Calculations on an O atom (bonded to 3 In; 3.78 Å from the defect) at an O vacancy (charge +2; the missing O was bonded to 2 In and 1 Ga; nearest metals In at 2.6 Å, In at 2.6 Å, Zn at 2.8 Å, In at 2.9 Å and Ga at 3.1 Å) in melt-quenched amorphous InGaZnO4 (quench rate 270 K/ps) with LAK on r²SCAN geometries (remark: such values missed their lab check; a learned potential made the glass) yield a ¹⁷O C_Q of 4.13 MHz.